DFT results

Q: What does ωB97M-V/SMD//B3LYP-D4 give for the breaking of the Ge-Si bond in a cluster model of SiGe, GeH₂(SiH₃)-SiH₃, on reaction with OH⁻ in the aqueous phase (with 4 extra water molecules treated explicitly, 1 mol L⁻¹ etchant, direct pathway involving no adduct) (remark: this method missed its lab check; no saddle was found, so a constrained structure stands in for it)?
A: The electronic energy of the first transition state relative to the separated reactants (Ge-O forms, Ge-Si breaks and H transfer) is 63.3 kJ/mol.

Task: estimate the ωB97M-V/SMD//B3LYP-D4 result for Si-Si bond cleavage in SiH(OSiH₃)(SiH₃)-SiH₃ (a cluster model of the native oxide on silicon) by HF₂⁻ in aqueous solution (3 additional explicit H₂O, etchant at 1 mol L⁻¹, associative reaction path) (remark: this method missed its lab check; no saddle was found, so a constrained structure stands in for it).
Answer: electronic energy of the first transition state relative to the separated reactants (Si-F forms) -31.1 kJ/mol

Q: What does ωB97M-V/SMD//B3LYP-D4 give for HF₂⁻-induced Si–Si cleavage of SiF₃-SiH₂SiH₃ in water (cluster model for Si) (3 additional explicit H₂O, etchant at 1 mol L⁻¹, associative reaction path) (remark: this method missed its lab check; no saddle was found, so a constrained structure stands in for it)?
A: The electronic energy of the first transition state relative to the separated reactants (Si-F forms) is -30.2 kJ/mol.

Q: What does ωB97M-V/SMD//B3LYP-D4 give for H₃PO₄-assisted hydrolysis of the Si-O bond of Si(CH₂OH)(OH)₂-OSiH₃ in water (cluster model of a low-k film or silane monolayer) (3 additional explicit H₂O, etchant at 1 mol L⁻¹, associative reaction path) (remark: this method missed its lab check; a structure keeps a stray imaginary mode)?
A: The electronic energy of the first transition state relative to the separated reactants (Si-O forms and H transfer) is -3.8 kJ/mol.

Task: estimate the ωB97M-V/SMD//B3LYP-D4 result for the aqueous cleavage of the Ge-Ge bond of GeH-Ge at a corner of a ten-atom cage cut from germanium and capped with H, as on a (111) face (a cluster model of germanium) by water (neat H₂O, direct path not via an adduct, 3 added explicit H₂O) (remark: this method missed its lab check; no saddle was found, so a constrained structure stands in for it).
Answer: electronic energy of the first transition state relative to the separated reactants (Ge-O forms and Ge-Ge breaks) 115.3 kJ/mol

Q: What does ωB97M-V/SMD//B3LYP-D4 give for the breaking of the Si-O bond in a cluster model of SiO₂, SiF₃-OSiH₃, on reaction with HF₂⁻ in the aqueous phase (2 additional explicit H₂O, etchant at 1 mol L⁻¹, associative reaction path) (remark: this method missed its lab check; no saddle was found, so a constrained structure stands in for it)?
A: The electronic energy of the first transition state relative to the separated reactants (Si-F forms) is -24.9 kJ/mol.

Q: What does ωB97M-V/SMD//B3LYP-D4 give for the aqueous cleavage of the Ga-N bond of Ga(OH)2(H2O)-NHGa(OH)2(H2O) (a cluster model of GaN) by NH2OH (by its O) (1 M etchant, 3 more waters treated explicitly, bond from the metal to the incoming group forms first) (remark: this method missed its lab check; includes the metal's uptake of water; the metal may hold too few waters; forms with a further bridge, which can be much lower, were left out)?
A: The electronic energy of the first transition state relative to the separated reactants (Ga-O forms) is -62.7 kJ/mol.

Q: What does ωB97M-V/SMD//B3LYP-D4 give for the splitting of the B(OH)₂-OSi(OH)₃ cluster (borosilicate glass model) at its B-O linkage by H₃PO₄ with H₃O⁺ participation in aqueous medium (extra explicit H2O: 3, etchant: 1 mol/L, preassociated, mechanism: associative) (remark: this method missed its lab check)?
A: The electronic energy of the first transition state relative to the separated reactants (B-O forms) is -27.4 kJ/mol, the electronic energy of the first intermediate relative to the separated reactants (adduct) is -39.2 kJ/mol, the electronic energy of the second transition state relative to the separated reactants (H transfer) is -12.9 kJ/mol, the electronic energy of the second intermediate relative to the separated reactants (adduct) is -19.4 kJ/mol and the electronic energy of the third transition state relative to the separated reactants (B-O breaks) is -22.0 kJ/mol.

Q: What does ωB97M-V/SMD//B3LYP-D4 give for cleavage of the In-O bond of an In(OH)₂(H₂O)-OZn(OH)(H₂O)₂ model cluster (oxide of In, Ga, Zn or Sn, e.g. IGZO, ITO) by HF in water (1 M etchant, 3 more waters treated explicitly, bond from the metal to the incoming group forms first) (remark: this method missed its lab check; includes the metal's uptake of water; the metal may hold too few waters; forms with a further bridge, which can be much lower, were left out)?
A: The electronic energy of the first transition state relative to the separated reactants (In-F forms) is -93.7 kJ/mol, the electronic energy of the intermediate relative to the separated reactants (with the bond whole and a new group other than water on the metal) is -114.0 kJ/mol and the electronic energy of the second transition state relative to the separated reactants (In-O breaks) is -78.1 kJ/mol.

Q: What does ωB97M-V/SMD//B3LYP-D4 give for the aqueous-phase germanium–silicon bond oxidation of Ge(OSiH₃)₂(SiH₃)-SiH₃ (a model cluster for SiGe covered by its native oxide) with H₂O₂ as the oxidant (stepwise oxidation mechanism, 3 additional explicit waters, etchant concentration 1 mol/L) (remark: this method missed its lab check)?
A: The electronic energy of the first transition state relative to the separated reactants (Si-O forms and 2 H transfers) is 21.7 kJ/mol, the electronic energy of the first intermediate relative to the separated reactants (with the bond whole) is 17.1 kJ/mol, the electronic energy of the second intermediate relative to the separated reactants (with the bond broken and nothing in its place) is -9.3 kJ/mol and the electronic energy of the third transition state relative to the separated reactants (Ge-O forms, O-O breaks and 2 H transfers) is 29.7 kJ/mol.

Task: estimate the ωB97M-V/SMD//B3LYP-D4 result for the aqueous-phase oxidation of In(OH)₂(H₂O)-AsH₂ (a model cluster for InAs) with H₂O₂ at the In-As bond (no extra waters treated explicitly, 1 molar etchant, oxidation in multiple steps) (remark: this method missed its lab check; probably too high, as this functional overestimates saddles with a long O-O bond; includes the metal's uptake of water; the metal may hold too few waters).
Answer: electronic energy of the first transition state relative to the separated reactants (As-O forms, O-O breaks and H transfer) 95.2 kJ/mol

Q: What does ωB97M-V/SMD//B3LYP-D4 give for the breaking of the Si-O bond in a cluster model of SiO₂, SiF₃-OSi(OH)₃, on reaction with OH⁻ in the aqueous phase (4 additional explicit H₂O, etchant at 1 mol L⁻¹, associative reaction path) (remark: this method missed its lab check; the vibrations don't confirm a saddle)?
A: The electronic energy of the first transition state relative to the separated reactants (Si-O forms) is -97.0 kJ/mol.

Task: estimate the ωB97M-V/SMD//B3LYP-D4 result for the breaking of the Si-O bond in a cluster model of SiO₂, SiF₃-OSiH₃, on reaction with OH⁻ in the aqueous phase (2 additional explicit H₂O, etchant at 1 mol L⁻¹, associative reaction path) (remark: this method missed its lab check; no saddle was found, so a constrained structure stands in for it).
Answer: electronic energy of the first transition state relative to the separated reactants (Si-O forms and H transfer) -22.0 kJ/mol

Q: What does ωB97M-V/SMD//B3LYP-D4 give for In–As bond cleavage in In(OH)₂(H₂O)-AsH₂ (a cluster model of InAs) by HF in aqueous solution (1 M etchant, 4 more waters treated explicitly, bond from the metal to the incoming group forms first) (remark: this method missed its lab check; no saddle was found, so a constrained structure stands in for it; includes the metal's uptake of water; the metal may hold too few waters)?
A: The electronic energy of the first transition state relative to the separated reactants (In-F forms) is -53.3 kJ/mol.

Q: What does ωB97M-V/SMD//B3LYP-D4 give for the aqueous cleavage of the Ge-O bond of Ge(OH)2F-OSiH3 (a cluster model of SiGe's oxide) by OH⁻ (3 further explicit waters, etchant at 1 mol/L, associative path) (remark: this method missed its lab check; no saddle was found, so a constrained structure stands in for it)?
A: The electronic energy of the first transition state relative to the separated reactants (Ge-O forms) is -89.4 kJ/mol.